ordered Mo0.5W0.5S0.5Se1.5 in P3m1, superlattice with 1/1 periodicity
functional: PBE+D3(BJ)
density: 7.955 g cm⁻³
mean nearest-neighbour distance: 2.489 Å
lattice parameter along the a axis: 3.244 Å
cell parameter along the c axis: 12.56 Å
average nearest-neighbor distance around W (CN = 6): 2.528 Å
average nearest-neighbor distance around Mo (CN = 6): 2.470 Å

ordered LaAl0.5Ga0.5O3 in P4/mmm, superlattice with 1/1 periodicity
functional: PBEsol
⟨ε∞⟩: 4.897

Al3Au in I4/mmm
functional: r2SCAN
DOS near EF (about ±0.4 eV): 0.326 states/eV per atom

CoFe in P-6m2
functional: PBEsol
remark: doubtful
spin polarization near EF: 7.87 %
max. atomic spin moment ms: 0.213 μB
experiment: Fe0.5Co0.5 (alloy): ordered moment 2.9 μB (for Fe, neutron diffraction)

Hf2C in P4_2/mnm
functional: r2SCAN
DOS near EF (about ±0.4 eV): 0.492 states/eV per atom

PdNiTe4 in P2/m
functional: PBEsol
lattice parameter along the a axis: 5.089 Å
unit-cell edge length b: 3.936 Å
cell parameter along the c axis: 6.877 Å
density: 8.143 g cm⁻³
mean nearest-neighbour distance: 2.604 Å
conventional-cell β: 90.28 °

ordered Sn0.5Ge0.5S0.75SeTe0.25 in P3m1, superlattice with 2/2 periodicity
functional: r2SCAN
DOS near EF (about ±0.4 eV): 0.183 states/eV per atom

Sn3Si in P-4m2
functional: PBEsol
cell volume per atom: 30.7 Å³/atom

Mg2TlInH6 in P4/mmm, superlattice with 2/2 periodicity
functional: PBE
density: 4.781 g cm⁻³
mean nearest-neighbour distance: 2.171 Å
lattice parameter along the a axis: 4.017 Å
cell parameter along the c axis: 16.09 Å
average nearest-neighbor distance around Tl (CN = 12): 2.854 Å
average nearest-neighbor distance around In (CN = 12): 2.830 Å

Tl2O (thallous oxide), two-dimensional crystal, two monolayers stacked with a 180° twist, thallium above deeper-lying thallium
functional: SCAN
EA: 3.95 eV

LaCeBr6 in P-6
functional: PBE
max. atomic spin moment ms: 0.994 μB

BiSbSe2Te, two-dimensional crystal, two monolayers in the same orientation, selenium above selenium
functional: HSEsol
remark: doubtful
EA: 4.69 eV

InS (indium monosulfide), two-dimensional crystal, two monolayers in the same orientation, sulfur above sulfur
functional: optB88-vdW
VBM depth below vacuum: 6.48 eV

CuI (copper iodide), two-dimensional crystal, 180°-twisted bilayer with I in the hollow position
functional: PBE+D3(BJ)
lattice parameter along the a axis: 4.082 Å
mean nearest-neighbour distance: 2.594 Å
distance between the outermost atomic planes: 10.94 Å
vertical separation of the two layer centers: 7.082 Å

WSeTe, two-dimensional crystal
functional: r2SCAN
remark: doubtful
EA: 3.88 eV

WSSe, two-dimensional crystal, 180°-twisted bilayer, S-on-W stacking
functional: PBE+D3(BJ)
remark: doubtful
EA: 3.29 eV

SiS2-type beryllium bromide
functional: HSE06@PBE
calculated VBM–CBM gap: 6.53 eV

cubic BTO in Pm-3m
functional: GLLB-SC
remark: doubtful
hole eff. mass (directional harmonic avg.): 1.361 mₑ

ordered AlTe0.5Se0.5, two-dimensional crystal, 180°-twisted bilayer with Se in the hollow position
functional: HSE06@PBE
remark: doubtful
VBM depth below vacuum: 5.46 eV

Ti2InN MAX phase
functional: r2SCAN
DOS near EF (about ±0.4 eV): 0.504 states/eV per atom

MgCdZn2S4 in P3m1, 1 + 1 superlattice
functional: mBJ
hole eff. mass (directional harmonic avg.): 0.779 mₑ

InGaB2P2Sb2 in P3m1, 2 + 2 superlattice
functional: PET-MAD-S 1.6 (machine-learned potential)
formation energy from the elements: -0.03 eV per atom

FeCoB2 in Pbcm, superlattice with 2/2 periodicity
functional: PBE
remark: not the ground state
cell volume per atom: 7.9 Å³/atom

MoS2 (molybdenum disulphide), two-dimensional crystal, two monolayers in the same orientation, sulfur above sulfur
functional: vdW-DF-cx
EA: 4.16 eV

Li2SrTaNbO7 in P4/mmm, superlattice with 2/2 periodicity
functional: MS2
remark: doubtful: it includes the strain energy of another functional's geometry
formation energy from the elements: -2.77 eV per atom

AuNiPdIn in P3m1
functional: SCAN
remark: doubtful
DOS near EF (about ±0.4 eV): 0.825 states/eV per atom

WAs in P6_3mc
functional: MACE-MPA-0 (machine-learned potential)
formation energy from the elements: 0.40 eV per atom

PbI2 (lead(II) iodide), two-dimensional crystal, two monolayers in the same orientation, iodine above iodine
functional: PBE+D3(BJ)
VBM depth below vacuum: 6.19 eV

InTe (indium monotelluride), two-dimensional crystal, bilayer, parallel stacking, Te above a hollow site
functional: r2SCAN
EA: 3.86 eV

ordered GaP0.25As0.5Sb0.25 in Amm2
functional: PBE
formation energy from the elements: -0.27 eV per atom

Bi2Se3 (bismuth(III) selenide), two-dimensional crystal, bilayer, parallel stacking, Se above subsurface Se
functional: PBE+D4
adhesion energy between the two layers: 0.382 J m-2

HfTiCN in P3m1, superlattice with 1/1 periodicity
functional: MACE-MPA-0 (machine-learned potential)
incompressibility: 231 GPa